First-principles data

compound, symmetry, functional, superconducting critical temperature Tc at μ* = 0.10 [K], superconducting critical temperature Tc at μ* = 0.16 [K]
Y3MgN, Pm-3m, DFT (r2SCAN), 0.00, 0.00
YIr3B2, P6/mmm, DFT (r2SCAN), 7.2, 4.9
LaIrSi, P213, DFT (r2SCAN), 0.12, 0.00
WMo, Cmmm, DFT (r2SCAN), 0.28, 0.00
LaNiP, P63/mmc, DFT (r2SCAN), 0.17, 0.00
Zr3InN, Cmcm, DFT (r2SCAN), 0.31, 0.00
In3Te4, R-3m, PBEsol+SOC, 0.39, 0.00
ScAg2Al, Fm-3m, DFT (r2SCAN), 0.11, 0.00